Computed values

compound	system	method	remark	activation barrier (from the adsorbed state) [eV]
bare TiN(100)	reaction [C3H5O]* + Ru(tmm)(CO)3 → [C3H5O]Ru(tmm)(CO)2* + CO (Ru(tmm)(CO)3 = tricarbonyl(trimethylenemethane)ruthenium) at a full inhibitor layer of acetone (bound by acetone → C3H5O* + ½ H2; 3.4 per nm²), 1.78 nm² cell	r²SCAN+rVV10	not checked against measurements; a higher saddle may lie on the way; from a constrained structure, not a true saddle; its electronic state is in doubt; the constraint may raise the top; the true top may be higher	2.80